DFT results

r2SCAN predicts that YZrB4 (space group P6/mmm) has a ΔHf of -0.85 eV/atom.

r²SCAN+rVV10 predicts that the (10-2) facet of NbNaTe2 (space group No. 11) has a work function Φ of 3.42 eV.